When the (100) surface of tetragonal RhIr<sub>3</sub> (space group I4/mmm, #139) (film 9.5 angstroms in thickness) is calculated with MACE-MPA-0 (machine-learned potential), the surface formation energy is 2.75 J m-2. When tetragonal AgCaAsO<sub>4</sub> (space group I-4, #82) is calculated with rMS-RPBEl, the orientationally averaged effective hole mass (harmonic average) is 4.941 m0.